Calculated properties

Hf₃SiC (Cmcm), under biaxial strain of -2.4% in the (001) plane by PET-OMAD-S (machine-learned potential) -> average volume per atom 15.6 A^3/atom